Simulation summary

Fe13Sn3 [Pm-3m], at 5 GPa
functional: PBE
magnetic moment: 1.69 μB/atom

Fe3Ir4In [Pmmm]
functional: LDA
magnetic moment: 1.42 μB/atom

triclinic Ag<sub>2</sub>CrSnO<sub>5</sub> [P1]
functional: r2SCAN
magnetic moment: 0.22 μB/atom

orthorhombic Lu<sub>3</sub>V<sub>2</sub>Si<sub>3</sub> [Cmcm]
functional: PBE
magnetic moment: 0.07 μB/atom

hexagonal GdCl<sub>3</sub> [P6<sub>3</sub>/m], +2% uniaxial deformation along [0001], cell otherwise fixed
functional: r2SCAN
magnetic moment: 1.75 μB/atom
measured: unstrained GdCl3 (P63/m): saturation moment per atom = 1.75 μB

monoclinic ordered MnSe<sub>0.5</sub>Te<sub>0.5</sub> [P2/m], +1.5% [001] uniaxial strain
functional: PBEsol
magnetic moment: 0.00 μB/atom

tetragonal Mg<sub>2</sub>MnAs<sub>2</sub>O<sub>9</sub> [I4cm]
functional: PBE+U
magnetic moment: 0.21 μB/atom

Mo3ReS5Se3 [P3m1]
functional: PBE
magnetic moment: 0.03 μB/atom